First-principles data

transition-state theory on r2SCAN+rVV10 predicts that the reaction [C5H14NSi]* + Ru(EtCp)2 → EtCp* + [C5H14NSi]Ru(EtCp)* (Ru(EtCp)2 = bis(ethylcyclopentadienyl)ruthenium) at a full inhibitor layer of (dimethylamino)trimethylsilane (bound by SiMe3(NMe2) → SiC5H14N* + ½ H2; 2.0 per nm²) on clean Mo(110) surface (lateral cell area 1.54 nm², under 10 Pa of gas) (remark: not checked against measurements; from a constrained structure, not a true saddle; the final products' energy is unknown; with estimated vibrations) has a log10 of the net rate per site in s⁻¹ at 150 °C, for this reaction in the absence of competing ones of -42.9, a log10 of the net rate per site in s⁻¹ at 250 °C, for this reaction in the absence of competing ones of -35.0 and a log10 of the net rate per site in s⁻¹ at 350 °C, for this reaction in the absence of competing ones of -29.6.
transition-state theory on rev-vdW-DF2//r2SCAN+rVV10 predicts that the reaction Hf(MeCp)2Me(OMe) → C14H19HfO* + H* (by C-H scission; Hf(MeCp)2Me(OMe) = methoxo(methyl)bis(methylcyclopentadienyl)hafnium) at a full inhibitor layer of ethanol (bound by EtOH → C2H5O* + ½ H2; 6.7 per nm²) on bare W(110) (1.48 nm² cell, gas at 10 Pa) (remark: not checked against measurements; an unconfirmed saddle; its electronic state is in doubt; the inhibitors move aside, over an unknown barrier; with estimated vibrations) has an activation energy of the reaction from the adsorbed state, from the local Arrhenius slope at 250 °C of 2.73 eV, a log10 of the rate constant from the adsorbed state in s⁻¹ at 250 °C of -15.6 and a log10 of the probability of reaction per gas-surface collision at 250 °C of -29.3.
DD-PBE0 on HSE06 geometries gives Hᵢ in 4H-carborundum (4H polytype, charge 0, spin 1/2, about C3v symmetry, nucleus: Si with 4 C at 1.88 to 1.89 Å, 2.48 Å from the atom with the most spin, mean of 3 alike) (remark: this charge is never the stable one; the isotropic part lacks core polarization) an isotropic hyperfine interaction with the ²⁹Si nucleus of -15.6 MHz and a ²⁹Si dipolar hyperfine coupling T (A∥ = a_iso + 2T) of -1.31 MHz.
optB88-vdW//rev-vdW-DF2 predicts that the reaction Al(CH3CH(CH2)CH3)2(N(CH3)2)* → Al(CH3CH(CH2)CH3)2* + N(CH3)2* on Al-terminated Al3Ti(110) (remark: the same calculation in rev-vdW-DF2 missed its lab check) has an activation energy from the adsorbed reactant of 0.86 eV and an E_TS relative to the gas-phase reactant of -1.10 eV.
PBEsol ΔSCF on r2SCAN+rVV10 geometries predicts that an O atom (in a molecule with no bond to the surface; bonded to C and Si; accepting an H bond from O; one of 2 alike) of intact adsorbed Si(nPr)(OMe)3 on amorphous SiO2 with 4.1 OH per nm² (coverage 0.69 per nm²) (remark: its lab check passed, but had no case like this; one small patch, and a learned potential made the glass; the surface is metastable, as it has a lower form) has an O 1s core-electron binding energy (CEBE) from the adsorbate-free substrate's vacuum level on a scale anchored to one measured line of 538.17 eV and an O 1s core-level shift with respect to the substrate line of 0.01 eV.
r2SCAN-D4//ωB97X-D3(BJ) predicts that gaseous ZnEt(OtBu) (name: (tert-butoxo)(ethyl)zinc) (remark: not checked against measurements) has a vertical IE of 8.66 eV and an AIE of 8.41 eV.
RPBE on r2SCAN geometries predicts that shear displacement of 1/3[112̄0] across the (0001) slip plane in hexagonal V₂AlC (vanadium aluminium carbide) (No. 194) (interplanar spacing 2.16 Å at the slip plane) (remark: not checked against measurements) has an unstable SFE with out-of-plane relaxation only of 1567 mJ/m².
PBE0-D3(BJ) gives gaseous B(CF3)Cl2 an interatomic distance between the central boron atom and the carbon atom of the ligand of 1.617 Å, an interatomic distance between the central boron atom and the chlorine atom of the ligand of 1.723 Å, an IAO atomic charge at the B centre of 0.16 e and a QTAIM charge on the central B of 2.04 e.